Simulation summary

Task: estimate the rev-vdW-DF2 result for the band of the Si-O stretch of OH bonded to Si (the lower in wavenumber of 2 such; one mode per cell) at the reacting site after the step O-H* + O-Hf(OH)3* → (O)2Hf(OH)2* + H2O (earlier: HfCl4 binds at O-H and loses Cl as HCl, then H2O replaces the grafted group's Cl with OH, releasing HCl (three times)) on amorphous SiO₂ slab bearing 4.1 OH per square nanometer of surface (in-plane cell area of 1.5 nm²) (remark: one small patch, and a learned potential made the glass; the product may have lower forms).
Answer: mean length of the stretching bonds 1.608 Å